Simulation summary

We ran vdW-DF2 on the V_Al^0 defect (6-fold site) in Y3PdAl5 (P31m, No. 157) (pure-element reservoirs, 27-atom supercell) (remark: doubtful: it includes the strain energy of another functional's geometry) and found that its defect formation enthalpy ΔHf is 1.9 eV. We ran DFT (PBEsol) on chalcopyrite CdSiP2 and found that its GH is 40.42 GPa, its VRH Young's modulus is 104.3 GPa, its elastic modulus C11 is 123.7 GPa, its elastic modulus C12 is 61.17 GPa, its elastic modulus C13 is 66.74 GPa and its elastic modulus C33 is 109.0 GPa. When Ru3Pt5Al8 (Pm-3m, No. 221) is calculated with PET-OMat-S (machine-learned potential), the ΔHf is -0.9 eV per atom. We ran r2SCAN+D3(BJ) on a sheet of SnS2 (R-3m) (2 layers) and found that its hole conductivity effective mass (directional harmonic mean) is 0.462 m_e.